Computed values

HfI4 adsorbed on a full inhibitor layer of acetic acid (bound by AcOH + OH* → C2H3O2* + H2O; 3.4 per nm²), less one molecule per cell, on amorphous SiO2 surface with an OH density of 4.1 nm⁻² (1.45 nm² supercell, gas pressure 10 Pa) was studied in transition-state theory on HSE06-D3(BJ)//r²SCAN+rVV10 (remark: not checked against measurements; one patch of a glass that a learned potential made; the slab has a lower form; with estimated vibrations), where its log10 of the equilibrium fractional coverage by the intact molecule, ignoring reactions (250 °C) equals 0.0.